am-InGaZnO4, Ga atom (bonded to 4 O; 3.38 Å from the defect) at an O vacancy holding one H (charge +1; as H on metal; the missing O was bonded to 2 Ga and 1 Zn; nearest metals Zn at 2.2 Å, Ga at 2.2 Å, Ga at 2.4 Å, Zn at 2.8 Å and Ga at 3.2 Å) by LAK on r2SCAN geometries (remark: such values missed their lab check; a learned potential made the glass) -> C_Q(⁷¹Ga) -15.5 MHz